Relaxed structures from a DFT study of these cases:
- an O vacancy with added 2 H near the interface of amorphous HfO2 on amorphous Al2O3
- an O vacancy near the interface of amorphous HfO2 on amorphous Al2O3

They can include metastable forms and reference structures, such as a clean host or a free molecule. Learned potentials proposed many of the starting structures, and made any amorphous part.

A periodic cell (Al52H2Hf40O157, charge +4), relaxed in r2SCAN:
251
Lattice="11 0 0 0 11 0 0 0 23.3476" pbc="T T T"
Al 3.303 7.173 0.03
O 0.73 4.521 0.133
Hf 0.041 6.56 0.23
Hf 1.19 9.494 0.306
Hf 4.663 2.276 0.445
O 9.65 3.104 0.495
O 3.749 5.455 0.538
O 2.428 0.153 0.584
O 7.097 7.274 0.636
Hf 8.162 1.853 0.795
Hf 8.056 8.955 1.042
Hf 4.481 10.001 1.044
O 10.043 8.236 1.123
O 1.766 7.623 1.19
O 4.394 7.83 1.37
O 8.581 10.995 1.49
O 7.464 4.982 1.561
O 0.932 1.899 1.669
Hf 5.366 5.793 1.801
O 6.308 9.829 1.788
O 4.405 1.104 2.038
O 5.051 3.731 1.96
O 10.171 5.624 2.002
Hf 0.027 3.733 2.085
O 0.856 9.902 2.325
Hf 2.292 0.683 2.745
O 7.08 1.783 2.659
O 3.441 9.883 2.835
O 1.687 4.364 2.878
Hf 2.867 7.936 3.075
Hf 10.63 8.411 3.108
O 8.431 9.035 3.145
Hf 8.457 5.27 3.271
O 3.914 6.252 3.346
Hf 7.387 10.888 3.319
O 9.53 3.475 3.515
O 6.591 6.437 3.498
Hf 5.257 2.564 3.638
O 1.117 7.235 3.637
O 3.406 1.835 4.105
O 9.397 6.983 4.148
O 7.086 4.004 4.356
Hf 2.598 4.978 4.441
O 8.922 0.552 4.513
O 1.223 0.795 4.459
O 4.516 4.175 4.567
Hf 7.444 7.94 4.695
O 6.299 9.733 4.66
Hf 8.358 2.523 5.023
O 10.733 9.165 4.975
O 6.415 1.584 5.208
O 3.132 8.177 5.252
Hf 10.699 0.098 5.479
O 1.784 3.453 5.496
Hf 5.786 5.528 5.491
O 1.316 6.006 5.822
O 7.776 6.088 5.762
O 5.707 7.544 5.818
O 4.14 0.238 6.038
Hf 2.564 1.594 6.035
Hf 10.423 7.199 6.036
Hf 4.674 9.31 5.951
O 10.035 5.109 6.143
O 10.271 2.088 6.176
O 8.537 8.652 6.198
O 3.867 5.547 6.585
O 4.231 2.755 6.831
O 8.107 3.171 6.912
O 1.414 10.995 6.868
Hf 0.621 4.17 6.963
Hf 2.61 7.109 7.037
Hf 5.605 1.256 7.19
O 0.845 8.205 7.25
O 9.894 10.634 7.42
O 6.287 5.023 7.462
Hf 8.399 5.123 7.495
O 7.668 0.82 7.638
Hf 7.934 9.833 7.622
O 5.85 10.068 7.624
O 1.589 2.471 7.816
O 3.653 8.713 7.814
O 9.53 6.977 7.853
Hf 9.402 1.828 8.046
Hf 4.615 4.197 8.182
O 1.471 5.595 8.293
Hf 0.66 9.927 8.341
O 10.075 3.84 8.416
O 3.877 0.77 8.629
O 5.83 2.6 8.836
O 3.933 6.037 9.284
O 0.021 0.803 9.365
O 8.544 9.291 9.405
Hf 4.306 9.909 9.352
Hf 2.178 1.646 9.576
O 3.171 3.581 9.56
O 8.395 5.522 9.574
O 2.156 10.374 9.797
Hf 9.503 7.319 9.857
O 8.875 2.192 9.995
O 0.296 8.474 9.965
O 5.89 8.467 9.96
Hf 2.102 5.153 10.068
O 5.84 10.986 10.426
O 0.841 3.674 10.486
Hf 9.566 4.057 10.515
Hf 5.55 2.061 10.774
Hf 4.837 7.031 10.753
O 10.664 5.979 10.941
O 3.48 8.511 10.917
O 5.377 4.11 11.093
Hf 7.32 9.694 11.06
O 3.687 1.605 11.171
Hf 10.193 0.915 11.257
O 8.49 7.915 11.486
Hf 1.518 9.09 11.466
O 1.285 1.428 11.607
O 8.299 0.308 11.779
O 3.201 5.856 11.961
O 10.193 2.731 12.119
O 8.275 4.422 12.063
H 3.76 5.067 12.14
O 6.283 6.492 12.063
O 10.948 10.159 12.118
Al 0.909 3.169 12.219
Al 6.556 4.717 12.182
O 6.498 2.107 12.63
Al 2.804 1.258 12.685
Al 10.799 6.229 12.715
O 1.157 7.462 12.815
O 6.897 9.119 12.949
Al 7.608 7.361 12.964
O 0.725 4.772 13.072
O 2.187 10.482 13.138
Al 8.134 1.359 13.327
O 2.264 2.893 13.377
O 9.16 6.324 13.528
O 4.292 0.66 13.572
O 9.832 0.714 13.75
Al 2.763 6.65 13.665
Al 0.388 10.765 13.844
O 6.634 4.601 13.947
O 3.583 8.232 13.901
Al 8.425 4.553 14.025
Al 5.649 1.595 14.139
H 0.516 8.508 14.216
Al 3.654 10.058 14.249
O 8.649 2.813 14.3
O 4.399 5.878 14.369
O 7.025 0.5 14.51
Al 6.864 9.727 14.618
Al 1.525 4.107 14.692
O 6.826 7.366 14.71
O 0.32 9.223 14.864
O 0.844 1.137 14.98
Al 10.201 2.115 14.968
Al 4.944 7.564 14.963
O 1.966 5.868 15.073
Al 5.373 4.619 15.157
O 5.211 9.501 15.231
O 10.828 3.823 15.326
O 5.209 2.793 15.396
O 8.296 9.254 15.591
O 3.127 10.861 15.744
O 8.442 5.244 15.805
Al 8.216 7.316 15.914
O 2.398 3.218 15.991
Al 2.222 1.372 16.059
O 9.985 7.118 16.203
O 9.553 1.25 16.369
Al 10.244 5.195 16.453
Al 0.089 8.441 16.518
Al 9.049 10.53 16.538
O 4.305 7.329 16.601
Al 2.296 6.275 16.83
O 5.833 4.952 16.874
Al 4.308 10.339 17.037
Al 5.488 2.389 17.185
O 1.644 7.929 17.168
Al 7.617 4.718 17.341
O 0.729 5.518 17.343
O 5.33 0.709 17.444
O 7.207 2.912 17.378
O 10.411 9.835 17.422
O 7.34 7.206 17.469
Al 8.488 1.776 17.641
O 7.933 0.087 17.753
O 2.539 1.572 17.75
Al 2.552 3.411 17.796
Al 5.579 7.617 17.784
O 9.566 4.403 17.941
O 3.197 5.193 17.912
O 5.463 9.328 17.997
O 2.917 10.102 18.19
O 4.414 3.187 18.42
Al 4.909 4.993 18.479
Al 2.107 8.68 18.704
Al 6.706 10.338 18.744
O 1.164 3.551 18.937
Al 0.171 5.05 19.029
O 7.589 5.177 19.077
O 9.13 2.128 19.192
O 5.301 6.613 19.173
Al 10.682 10.435 19.163
Al 2.685 0.533 19.264
Al 7.958 7.033 19.279
O 0.85 0.667 19.513
O 9.676 6.967 19.493
O 7.556 8.921 19.487
Al 8.795 3.917 19.631
O 0.605 9.01 19.578
O 1.091 6.293 19.955
O 3.023 7.957 19.978
O 6.662 0.496 20.152
Al 0.986 2.324 20.197
O 2.739 2.014 20.299
O 5.34 4.462 20.291
O 9.439 10.808 20.338
Al 3.958 3.239 20.42
Al 10.971 7.597 20.438
O 10.269 4.294 20.542
O 3.768 10.665 20.539
Al 8.246 1.325 20.559
Al 2.657 6.336 20.795
O 7.835 3.103 20.919
Al 5.701 6.126 20.998
O 7.245 7.019 21.021
O 2.954 4.557 21.133
Al 7.227 8.765 21.207
Al 3.972 8.912 21.166
Al 5.25 0.336 21.3
O 5.032 2.28 21.478
O 5.648 9.409 21.559
Al 6.359 3.522 21.682
O 4.303 6.994 21.732
O 0.455 2.432 21.899
Al 9.575 10.642 22.083
O 0.098 8.133 22.153
O 8.508 1.023 22.315
Al 10.365 3.894 22.328
O 6.35 5.134 22.447
O 1.922 6.367 22.449
O 8.404 9.335 22.412
O 9.436 5.581 22.713
O 3.116 8.99 22.804
O 0.114 10.979 22.845
Al 2.489 4.569 22.91
O 5.132 0.386 23.073
Al 1.323 1.543 23.27
O 6.6 2.727 23.326
O 2.794 2.799 23.251
Al 7.767 5.769 23.304

A periodic cell (Al52H2Hf40O157), relaxed in r2SCAN:
251
Lattice="11 0 0 0 11 0 0 0 23.3476" pbc="T T T"
Al 7.816 5.755 -0.002
Al 3.333 7.173 0.018
O 0.776 4.53 0.136
Hf 0.079 6.571 0.245
Hf 1.229 9.512 0.338
Hf 4.707 2.303 0.442
O 2.453 0.179 0.537
O 9.69 3.101 0.502
O 3.778 5.457 0.515
O 7.158 7.278 0.633
Hf 8.202 1.848 0.812
Hf 4.538 9.993 0.987
O 10.088 8.242 1.144
Hf 8.104 8.965 1.087
O 1.785 7.621 1.156
O 4.456 7.83 1.324
O 8.63 10.991 1.48
O 7.511 4.976 1.588
O 0.991 1.928 1.662
Hf 5.391 5.806 1.821
O 6.344 9.836 1.797
O 5.09 3.747 1.938
O 4.43 1.147 2.013
O 10.211 5.64 2.006
Hf 0.079 3.762 2.126
O 0.891 9.889 2.34
O 7.091 1.761 2.611
Hf 2.346 0.71 2.749
O 3.454 9.921 2.671
O 1.687 4.385 2.967
Hf 2.931 7.972 3.075
Hf 10.684 8.355 3.147
O 8.463 9.034 3.166
Hf 8.466 5.259 3.338
O 3.936 6.248 3.293
Hf 7.395 10.89 3.378
O 9.562 3.469 3.521
O 6.61 6.442 3.48
Hf 5.296 2.579 3.635
O 1.193 7.188 3.648
O 3.481 1.796 4.128
O 9.45 6.962 4.164
O 7.095 3.952 4.325
O 1.258 0.838 4.435
O 8.98 0.538 4.482
Hf 2.628 5.086 4.542
O 4.526 4.169 4.562
Hf 7.479 7.918 4.719
O 6.356 9.72 4.706
Hf 8.393 2.489 5.032
O 3.221 8.438 4.99
O 10.796 9.14 4.988
O 6.462 1.514 5.115
Hf 10.775 0.091 5.486
O 1.892 3.467 5.526
Hf 5.763 5.506 5.544
O 7.784 6.016 5.697
O 5.778 7.543 5.846
O 1.34 6.008 5.947
O 4.183 0.221 6.048
Hf 4.662 9.249 6.012
Hf 2.638 1.597 6.091
O 10.055 5.066 6.104
Hf 10.544 7.158 6.084
O 10.287 2.074 6.169
O 8.588 8.585 6.209
O 3.837 5.797 6.321
O 1.421 10.989 6.824
O 8.089 3.151 6.882
O 4.337 2.791 6.968
Hf 0.62 4.091 6.964
Hf 5.64 1.212 7.178
O 0.946 8.146 7.307
O 9.903 10.591 7.4
O 7.722 0.79 7.483
O 6.269 4.999 7.456
Hf 8.415 5.087 7.463
Hf 2.655 6.867 7.485
Hf 7.93 9.803 7.578
O 5.888 10.057 7.659
O 1.584 2.406 7.803
O 9.583 6.903 7.846
O 3.69 8.643 7.831
Hf 9.416 1.771 8.067
O 1.432 5.398 8.321
Hf 0.65 9.872 8.341
O 10.051 3.782 8.39
O 3.864 0.735 8.611
Hf 4.865 4.058 8.592
O 5.989 2.358 8.872
O 3.931 5.971 9.099
O 10.978 0.79 9.34
O 8.376 9.198 9.37
Hf 4.314 9.868 9.409
O 8.346 5.45 9.509
Hf 2.233 1.609 9.563
O 3.171 3.464 9.586
O 2.11 10.294 9.719
Hf 9.415 7.307 9.859
O 0.014 8.629 9.909
O 8.808 2.155 9.961
O 5.722 8.412 10.115
Hf 2.12 5.152 10.177
O 5.908 10.948 10.326
O 0.72 3.741 10.521
Hf 9.533 4.019 10.492
O 2.16 7.157 10.478
O 5.646 3.984 10.709
Hf 5.67 1.884 10.829
O 10.461 5.987 10.99
Hf 4.305 7.087 11.021
Hf 7.199 9.541 11.054
Hf 10.195 0.808 11.246
O 3.776 1.511 11.197
O 3.624 9.053 11.226
Hf 1.551 8.921 11.379
O 1.325 1.456 11.533
H 3.574 5.311 11.473
O 8.339 7.814 11.498
O 8.27 0.23 11.774
O 8.217 4.391 12.034
Al 6.485 4.737 12.033
O 10.142 2.633 12.111
O 6.067 6.457 12.073
O 0.016 10.177 12.095
Al 0.845 3.153 12.2
Al 2.795 1.235 12.672
O 6.511 2.076 12.675
Al 10.594 6.197 12.743
O 0.584 7.662 12.945
Al 7.414 7.299 12.977
O 6.813 9.087 13.01
O 0.602 4.77 13.07
O 2.175 10.525 13.213
Al 8.165 1.306 13.313
O 2.212 2.898 13.354
O 4.301 0.681 13.625
O 8.968 6.269 13.572
Al 3.049 6.628 13.678
H 0.356 8.245 13.743
O 9.822 0.675 13.784
O 6.544 4.538 13.851
Al 0.392 10.699 13.869
Al 8.327 4.508 13.972
Al 5.675 1.579 14.186
O 3.528 8.3 14.24
O 8.641 2.793 14.304
Al 3.597 10.098 14.298
O 7.052 0.487 14.541
Al 1.522 4.131 14.643
O 4.485 5.938 14.611
Al 6.878 9.719 14.663
O 6.782 7.368 14.791
Al 10.219 2.102 14.948
O 0.19 9.304 14.912
O 0.85 1.168 14.978
O 2.015 5.862 15.034
Al 5.433 4.608 15.195
Al 4.947 7.639 15.158
O 10.841 3.811 15.342
O 5.266 9.563 15.403
O 5.265 2.782 15.458
O 8.3 9.229 15.63
O 8.405 5.194 15.82
O 3.176 10.931 15.803
Al 8.228 7.302 15.912
Al 2.22 1.403 16.05
O 2.413 3.244 15.976
O 9.991 7.075 16.204
O 9.606 1.252 16.382
Al 10.245 5.176 16.429
Al 0.107 8.453 16.416
Al 9.146 10.508 16.5
Al 2.285 6.267 16.791
O 4.337 7.39 16.787
O 5.875 4.92 16.929
Al 4.385 10.338 17.042
Al 5.524 2.396 17.236
O 1.635 7.912 17.156
O 0.74 5.492 17.329
Al 7.651 4.701 17.383
O 5.368 0.723 17.531
O 7.249 2.893 17.455
O 7.383 7.21 17.514
O 10.422 9.783 17.484
O 8.001 0.064 17.739
Al 8.542 1.751 17.652
O 2.533 1.602 17.755
Al 2.547 3.436 17.776
O 3.206 5.206 17.903
Al 5.646 7.661 17.896
O 9.591 4.395 17.95
O 5.503 9.361 18.12
O 2.956 10.102 18.188
O 4.417 3.203 18.446
Al 4.91 5.014 18.481
Al 2.144 8.668 18.665
Al 6.791 10.349 18.766
O 1.183 3.563 18.953
Al 0.189 5.069 19.024
O 7.65 5.181 19.117
Al 2.715 0.537 19.245
O 9.2 2.111 19.204
O 5.342 6.599 19.228
Al 10.721 10.407 19.172
Al 8.03 7.028 19.301
O 0.879 0.659 19.518
O 9.746 6.942 19.508
O 7.631 8.922 19.52
Al 8.844 3.902 19.638
O 0.678 9.011 19.612
O 1.146 6.293 19.939
O 3.074 7.958 19.954
O 6.731 0.493 20.173
Al 1.016 2.318 20.194
O 2.766 2.007 20.306
O 5.388 4.454 20.301
Al 3.993 3.232 20.399
Al 0.036 7.595 20.448
O 9.489 10.795 20.361
O 3.813 10.674 20.533
Al 8.311 1.319 20.573
O 10.304 4.3 20.556
Al 2.712 6.34 20.776
O 7.875 3.088 20.908
Al 5.755 6.116 21.014
O 7.292 7.021 21.031
O 2.998 4.56 21.11
Al 4.005 8.92 21.147
Al 7.267 8.761 21.234
Al 5.293 0.349 21.29
O 5.075 2.275 21.448
O 5.681 9.407 21.568
Al 6.402 3.518 21.671
O 4.345 6.992 21.725
O 0.489 2.435 21.899
Al 9.604 10.63 22.108
O 0.11 8.127 22.158
O 8.555 1.025 22.321
Al 10.403 3.901 22.349
O 6.412 5.128 22.449
O 1.958 6.37 22.419
O 8.431 9.336 22.436
O 9.471 5.573 22.721
O 3.146 8.99 22.781
Al 2.525 4.581 22.891
O 0.137 10.975 22.859
O 5.192 0.412 23.057
O 2.838 2.815 23.225
Al 1.367 1.56 23.27
O 6.649 2.724 23.305

A periodic cell (Al52H2Hf40O157), relaxed in r2SCAN:
251
Lattice="11 0 0 0 11 0 0 0 23.3476" pbc="T T T"
Al 3.331 7.165 0.013
O 0.772 4.518 0.145
Hf 0.073 6.556 0.247
Hf 1.212 9.504 0.337
Hf 4.704 2.29 0.43
O 2.437 0.17 0.531
O 9.685 3.083 0.506
O 3.775 5.45 0.519
O 7.149 7.259 0.63
Hf 8.183 1.845 0.806
Hf 4.535 9.99 0.974
Hf 8.095 8.945 1.086
O 1.772 7.613 1.162
O 10.079 8.227 1.155
O 4.448 7.821 1.323
O 8.618 10.982 1.466
O 7.502 4.965 1.59
O 0.998 1.928 1.674
Hf 5.384 5.799 1.828
O 6.337 9.824 1.795
O 5.08 3.74 1.943
O 4.422 1.137 2.002
O 10.205 5.632 2.014
Hf 0.083 3.76 2.139
O 0.888 9.876 2.347
O 7.081 1.753 2.614
O 3.45 9.917 2.656
Hf 2.348 0.702 2.752
O 1.669 4.386 3.018
Hf 2.93 7.97 3.065
Hf 10.69 8.334 3.152
O 8.465 9.03 3.167
Hf 8.461 5.255 3.34
O 3.936 6.248 3.308
Hf 7.397 10.88 3.372
O 9.561 3.467 3.534
O 6.613 6.442 3.486
Hf 5.294 2.588 3.641
O 1.202 7.171 3.671
O 3.485 1.792 4.131
O 9.452 6.958 4.176
O 7.094 3.946 4.332
O 8.982 0.534 4.485
O 1.267 0.826 4.452
O 4.523 4.181 4.576
Hf 2.627 5.112 4.578
Hf 7.488 7.918 4.726
O 6.36 9.72 4.708
Hf 8.395 2.484 5.041
O 3.233 8.456 4.97
O 10.803 9.13 4.996
O 6.463 1.519 5.131
Hf 10.774 0.083 5.494
O 1.909 3.479 5.555
Hf 5.762 5.513 5.56
O 7.793 6.01 5.701
O 5.786 7.543 5.854
O 1.362 6.037 6.011
Hf 4.662 9.242 6.016
O 4.175 0.215 6.066
Hf 2.639 1.595 6.096
O 10.087 5.084 6.134
Hf 10.554 7.17 6.105
O 10.295 2.06 6.184
O 8.588 8.592 6.222
O 3.857 5.784 6.406
O 1.421 10.977 6.846
O 8.117 3.158 6.892
O 4.339 2.779 6.962
Hf 0.651 4.093 7.006
Hf 5.645 1.2 7.176
O 0.934 8.158 7.364
O 9.908 10.598 7.418
O 7.731 0.799 7.496
O 6.302 4.998 7.462
Hf 8.438 5.095 7.467
Hf 2.639 6.873 7.574
Hf 7.934 9.811 7.593
O 5.897 10.066 7.669
O 1.594 2.386 7.828
O 3.707 8.65 7.83
O 9.585 6.921 7.867
Hf 9.423 1.782 8.081
O 10.067 3.797 8.415
O 1.548 5.285 8.364
Hf 0.648 9.909 8.373
Hf 4.886 4.054 8.557
O 3.871 0.739 8.654
O 5.992 2.354 8.86
O 4.032 5.981 9.183
O 10.974 0.79 9.378
O 8.383 9.23 9.396
Hf 4.29 9.857 9.426
O 8.342 5.468 9.523
Hf 2.222 1.602 9.599
O 3.232 3.446 9.616
H 1.089 7.5 9.725
O 2.106 10.323 9.755
O 2.04 7.253 9.905
Hf 9.348 7.309 9.883
O 8.844 2.177 9.988
O 0.006 8.6 9.97
O 5.758 8.424 10.1
Hf 2.243 5.127 10.268
O 5.862 10.95 10.374
O 0.797 3.766 10.535
Hf 9.567 4.059 10.513
O 5.71 3.988 10.682
Hf 5.592 1.9 10.813
O 10.461 6.033 11.01
Hf 4.492 7.031 11.004
Hf 7.202 9.589 11.083
O 3.716 1.498 11.237
O 3.601 8.939 11.197
Hf 10.16 0.868 11.29
H 3.772 5.242 11.432
O 8.329 7.854 11.524
Hf 1.536 8.972 11.525
O 1.277 1.454 11.59
O 8.226 0.276 11.777
O 8.248 4.427 12.048
Al 6.515 4.706 12.041
O 10.156 2.718 12.107
O 6.122 6.454 12.066
O 10.958 10.159 12.121
Al 0.861 3.19 12.221
Al 2.736 1.249 12.719
O 6.439 2.105 12.661
Al 10.682 6.289 12.77
O 0.937 7.551 12.901
Al 7.442 7.322 13.011
O 6.785 9.094 13.02
O 0.623 4.802 13.076
O 2.113 10.46 13.205
Al 8.097 1.345 13.321
O 2.25 2.955 13.337
Al 2.71 6.717 13.538
O 9.016 6.332 13.576
O 4.221 0.674 13.651
O 9.797 0.756 13.693
O 6.56 4.573 13.846
Al 0.305 10.71 13.889
Al 8.347 4.551 13.982
O 3.458 8.276 14.121
Al 5.604 1.587 14.171
O 8.608 2.819 14.298
Al 3.562 10.068 14.301
O 6.988 0.503 14.515
O 4.368 5.899 14.461
Al 1.522 4.155 14.653
Al 6.811 9.739 14.679
O 6.72 7.309 14.767
O 0.865 1.236 14.86
Al 10.205 2.145 14.91
O 1.944 5.899 15.037
Al 4.852 7.554 15.04
Al 5.367 4.637 15.123
O 10.81 9.67 15.226
O 10.824 3.84 15.321
O 5.168 9.541 15.333
O 5.204 2.819 15.394
O 8.213 9.196 15.612
O 8.41 5.208 15.801
O 3.061 10.871 15.795
Al 8.191 7.315 15.89
Al 2.178 1.398 16.034
O 2.387 3.244 15.973
O 9.966 7.093 16.204
O 9.659 1.231 16.328
Al 10.243 5.203 16.427
Al 9.321 10.427 16.352
Al 0.05 8.464 16.5
O 4.288 7.351 16.707
Al 2.29 6.293 16.781
O 5.843 4.904 16.877
Al 4.344 10.336 17.01
Al 5.505 2.419 17.163
O 1.617 7.946 17.151
Al 7.626 4.675 17.33
O 0.735 5.523 17.333
O 5.308 0.747 17.374
O 7.249 2.866 17.362
O 7.352 7.189 17.489
Al 8.517 1.671 17.564
O 10.336 9.698 17.639
O 8.011 10.995 17.599
O 2.482 1.592 17.742
Al 2.53 3.431 17.769
Al 5.608 7.642 17.823
O 9.601 4.397 17.936
O 3.191 5.202 17.889
O 5.516 9.356 18.042
O 2.955 10.096 18.199
O 4.408 3.192 18.417
Al 4.899 5.003 18.45
Al 2.121 8.676 18.683
Al 6.865 10.281 18.692
O 1.173 3.569 18.949
Al 0.165 5.07 19.015
O 9.139 2.07 19.134
O 7.626 5.145 19.068
Al 2.69 0.535 19.241
O 5.324 6.597 19.183
Al 10.699 10.392 19.232
Al 8.017 6.997 19.264
O 0.859 0.656 19.541
O 9.738 6.903 19.503
O 7.658 8.889 19.5
Al 8.831 3.861 19.585
O 0.69 9.009 19.682
O 3.072 7.938 19.939
O 1.128 6.274 19.955
O 6.717 0.453 20.095
Al 1.005 2.327 20.193
O 2.758 2.009 20.289
O 5.374 4.452 20.276
Al 3.991 3.225 20.379
O 9.461 10.799 20.393
Al 8.28 1.299 20.534
O 10.28 4.248 20.543
Al 0.016 7.574 20.457
O 3.792 10.665 20.533
Al 2.703 6.326 20.771
O 7.856 3.065 20.87
Al 5.741 6.108 20.986
O 7.28 7.002 20.997
O 2.997 4.547 21.112
Al 3.994 8.91 21.136
Al 7.265 8.741 21.209
Al 5.296 0.328 21.252
O 5.08 2.259 21.419
O 5.678 9.392 21.537
Al 6.397 3.51 21.647
O 4.339 6.982 21.715
O 0.49 2.425 21.907
Al 9.559 10.644 22.139
O 0.088 8.099 22.171
O 8.49 1.025 22.31
Al 10.39 3.883 22.346
O 6.408 5.119 22.424
O 1.956 6.358 22.423
O 8.41 9.319 22.436
O 9.464 5.553 22.722
O 3.138 8.978 22.778
Al 2.522 4.572 22.889
O 0.1 10.966 22.884
O 5.188 0.401 23.033
O 2.837 2.807 23.225
Al 1.361 1.557 23.277
O 6.636 2.734 23.299
Al 7.803 5.734 23.339
